compound  space group  case  theory  remark  result
F adatom on clean m-HfO2(001)  -  coverage of 0.95 nm⁻²  r2SCAN+rVV10  not checked against measurements; the surface is metastable, as it has a lower form; a bond of the surface opens  E_ads (negative for stable adsorption) -3.87 eV; adsorption energy E_ads, with ½ E(F2) as the adsorbate reference -3.01 eV
2×1-reconstructed Si(001), otherwise H-terminated  -  reaction Si2H6(g) → SiH3* + SiH3* (dissociative adsorption; SiH3 goes to the Si atom and SiH3 to the C atom) at the two atoms of one dimer (bare Si and bare C), 2.36 nm² simulation cell  rev-vdW-DF2//r2SCAN+rVV10  r2SCAN+rVV10 missed its lab check on barriers  activation energy with respect to the adsorbed reactant 0.50 eV; transition-state energy relative to the separated reactants 0.03 eV; reverse reaction barrier 2.52 eV; overall kinetic barrier (largest cumulative energy climb between any state and a later one) 0.50 eV
ruthenium aluminide  #221  [1-10] step on the (110) surface, one-layer step without reconstruction, taken from a (4 4 -1) vicinal with 11.9 Å terraces, most stable PBEsol edge at the centre of the chemical potential window, lowest coordination at Al (CN 7), 0.5 more Al per period along the step than bulk and terraces account for  RPBE on rescaled PBEsol geometries  such dipoles came out smaller than the few measured ones  step dipole moment per repeat unit (positive when it reduces the work function) 0.073 D
Si (Fd-3m) with Bi on 1.56% of the Si sites (7.7×10²⁰ cm⁻³)  -  periodic array of neutral dopants, at the undoped r2SCAN lattice, no spin-orbit coupling  TASK on r2SCAN geometries  the same calculation in HSE06 missed its lab check  rigid-band electron optical effective mass of the undoped host at equal carrier density 0.349 mₑ; unscreened ħω_p (undoped host, rigid bands, same electron concentration) 1.75 eV
the reaction 3/2 [RhCl(CO)2]2(g) + 11/2 SiH3N(CH3)2(g) → Rh3Si4(s) + 11/2 CH3NCH2(g) + 3/2 SiCl2(g) + 6 CO(g) + 11 H2(g)  -  -  ωB97M-V with measured sublimation enthalpies and rev-vdW-DF2's formation energy of the solid  this method missed its lab check  enthalpy change of the reaction at 298 K 3.72 eV
the gas-phase insertion SiH(CH3)3 + SiH2 → CH3Si(CH3)2SiH3  -  -  r2SCAN-D4//ωB97X-D3(BJ)  -  ΔH of reaction at 298 K -247.3 kJ mol⁻¹
cubic boron arsenide  -  Ti atom occupying a B lattice site (Ti_{B}), neutral charge state, 1 unpaired electron, off-site Ti, resembling a vacancy–interstitial pair, defect concentration 1 × 10²⁰ cm⁻³  r2SCAN + T-matrix and Boltzmann transport  this method missed its lab check; leaves out scattering by the defect's spin or reorientation; rough, as its electronic state depends on the k-points  average phonon-defect scattering rate at 1.5 THz 2.9 ns⁻¹; average phonon-defect scattering rate at 2 THz 18 ns⁻¹; average phonon-defect scattering rate at 3 THz 210 ns⁻¹; average phonon-defect scattering rate at 4 THz 150 ns⁻¹; average phonon-defect scattering rate at 6 THz 150 ns⁻¹; average phonon-defect scattering rate at 8 THz 120 ns⁻¹
rhombohedral barium titanate  -  Ge atom occupying a Ti lattice site (Ge_{Ti}), atoms exchanged with reservoirs of the pure elements  DFT-HSE06  a hybrid suits this metal reservoir poorly; not checked against measurements  defect formation energy with EF halfway between the VBM and CBM 5.40 eV; energetically most favorable charge state, Fermi level halfway between VBM and CBM 0.00 e; formation energy (charge 0, Fermi level at VBM) 5.40 eV